First-principles data

SrCrF6 (#149) by PET-OMat-S (machine-learned potential) (remark: without LO-TO splitting) => top optical phonon 586 cm-1